Computed values

Within WC, BaCa2PbS [P4/mmm] (remark: without LO-TO splitting) is found to have a highest zone-center phonon frequency of 329 cm-1.